Ge₂Te₃, Ge-site Al (Al_Ge) (4-fold site) in a sheet, x_Al = 3.57% by PBEsol → density of states within about 0.4 eV of the Fermi level 0.419 states/eV per atom
tetragonal VCoPtPd (I4̄m2), Co-site Rh (Rh_Co), substitution level 1/8 by PBEsol (remark: doubtful) → density of states within about 0.4 eV of the Fermi level 1.037 states/eV per atom, spin polarisation near the Fermi level -33.98 %, net spin moment of the cell 4.083 μB, largest spin moment on one atom 1.131 μB
B2 CoAl (Pm3̄m) by WC → density of states within about 0.4 eV of the Fermi level 0.513 states/eV per atom
trigonal IrAl₆Si₂ (P31m) by PBEsol (remark: doubtful) → density of states within about 0.4 eV of the Fermi level 0.272 states/eV per atom
rhombohedral VCo₂Si₃ (R3m) by r²SCAN → density of states within about 0.4 eV of the Fermi level 0.448 states/eV per atom
tetragonal Ba₂Ag₃ZnAl₄ (P4̄m2), neutral Ba interstitial (Baᵢ), 30-atom host supercell by HSE12s → density of states within about 0.4 eV of the Fermi level 0.436 states/eV per atom
triclinic HfTi₅N₅ (P1̄) by HSE06 → density of states within about 0.4 eV of the Fermi level 0.343 states/eV per atom
D022 NbPd₃, Pd-site Ge (Ge_Pd) (site 1 of 2), x_Ge = 16.7% by r²SCAN → density of states within about 0.4 eV of the Fermi level 0.588 states/eV per atom
Cu2ZnAlSe4 (I-42m), Si substituting for Al, 1 in 4 by PBEsol → density of states within about 0.4 eV of the Fermi level 0.434 states/eV per atom
monoclinic Zr₃MoRu₂Si₃ (Cm) by r²SCAN → density of states within about 0.4 eV of the Fermi level 0.343 states/eV per atom
triclinic Sr₃CuSn₃ (P1̄), neutral H in an interstitial position (Hᵢ), 28-atom host supercell by optPBE-vdW → density of states within about 0.4 eV of the Fermi level 0.397 states/eV per atom
tetragonal RuPt₄Pd₃ (I4/mmm), neutral Pd antisite on the Ru site (Pd_Ru), 32-atom host supercell by r²SCAN → density of states within about 0.4 eV of the Fermi level 1.411 states/eV per atom
rhombohedral V₃PdN (R3̄m), N-site O (O_N), substitution level 1/7 by HSE06 → density of states within about 0.4 eV of the Fermi level 0.647 states/eV per atom
Ta6NbN7 (Pm) by r2SCAN+rVV10+SOC → density of states within about 0.4 eV of the Fermi level 0.039 states/eV per atom
PuOF (P4/nmm) by PBEsol (remark: doubtful) → density of states within about 0.4 eV of the Fermi level 1.585 states/eV per atom, spin polarisation near the Fermi level 100 %
tetragonal CoPtNi₃Al₃ (P4mm) by optB88-vdW → density of states within about 0.4 eV of the Fermi level 0.674 states/eV per atom